GGA-PBE predicts that Al (Fm-3m) has a density of states within about 0.2 eV of the Fermi level of 0.384 states/eV per atom and a mean Fermi velocity of 14.88 10⁵ m/s.
GGA-PBE predicts that tetragonal Co₆NbTi (P4/mmm, No. 123) (+2% uniaxial strain along [001], other dimensions held) has a density of states within about 0.2 eV of the Fermi level of 1.147 states/eV per atom.